compound  space group  method  shear modulus [GPa]  Young's modulus E [GPa]
rhombohedral bismuth scandium chloride (BiScCl6)  R3  DFT-r2SCAN  5  12